Simulation summary

Formula, Case, Method, Remark, Mean absolute ¹⁷O quadrupolar coupling constant C_Q over all sites [MHz], Average absolute ¹⁷O NQCC (C_Q) across the 55 sites bonded to 3 metal cations [MHz], Average absolute ¹⁷O NQCC (C_Q) across the 41 sites bonded to 4 metal cations [MHz]
amorphous InGaZnO4 of low density (5.24 g/cm³), "96 O atoms, defect-free, quenched sample 2", r²SCAN, such values missed their lab check; a learned potential made the glass, 3.85, 4.68, 2.74